Calculated properties

Compound  Space group  Theory  Mean atoms-in-molecules (AIM) basin volume for Nb [Å^3]  Mean atoms-in-molecules (AIM) basin volume for Mo [Å^3]  Mean atoms-in-molecules (AIM) basin volume for Cu [Å^3]
Nb₆Mo₅Cu  #71  r2SCAN  15.1  18.3  15.1